{"compound": "BaPd₂Ga", "space_group": "#59", "method": "DFT-PBEsol", "bulk modulus B0 [GPa]": 57}
{"compound": "CdHg₆SeTe₆", "space_group": "#44", "method": "CAM-B3LYP", "atomic volume [Å³ per atom]": 34.6}
{"compound": "ordered Cd₀.₅Zn₀.₅O", "space_group": "#65", "system": "indium replacing cadmium, 1 in 8", "method": "DFT-HSE06", "computed maximum gap around the Fermi energy [eV]": 1.325, "computed energy of the lowest unoccupied state relative to the highest occupied state [eV]": 0.000}
{"compound": "NbIr", "space_group": "P4/mmm", "system": "In substituting for Nb, 1 in 16", "method": "DFT-PBEsol", "N(E) within ~0.4 eV of EF [states/eV per atom]": 0.782}
{"compound": "Ti₇C₃N₄", "space_group": "#166", "system": "boron replacing nitrogen (site 2 of 2), 25% B", "method": "DFT-HSE06", "N(E) within ~0.4 eV of EF [states/eV per atom]": 0.264}
{"compound": "VO₂(R)", "system": "(110) face, 6.4 Å film", "method": "MACE-MPA-0 (machine-learned potential)", "E_surf [J/m²]": 0.48}
{"compound": "Nb₃CN₂", "space_group": "#155", "system": "neutral niobium vacancy (site 1 of 2), 48-atom cell", "method": "HSE12", "N(E) within ~0.4 eV of EF [states/eV per atom]": 0.266}
{"compound": "ferroelectric LiNbO₃", "space_group": "#161", "system": "tellurium replacing niobium, 7.14% Te", "method": "TM", "net spin magnetic moment per cell [μ_B]": 0.999, "largest atomic spin magnetic moment [μ_B]": 0.189}